First-principles data

α-cristobalite SiO$_2$(101) slab bearing 4.9 single silanols (≡Si-OH) per square nanometer of surface, band of the C-H stretch of CH bonded to two C and Hf (mixed with the O-H stretch of hydrogen-bonded OH bonded to Si; 11 modes per cell) at the reacting site after the step O-Hf(C5H5)2Cl* + H2O → O-Hf(C5H5)2(OH)* + HCl (earlier: HfCp2Cl2 binds at O-H and loses Cl as HCl), slab model with a cell area of 1.6 nm² by DFT (PBEsol) (remark: not checked against measurements; another conformer than in r2SCAN+rVV10; the product may have lower forms; rough, from few k-points) => in-plane IR intensity per cell (x + y) 2100 km/mol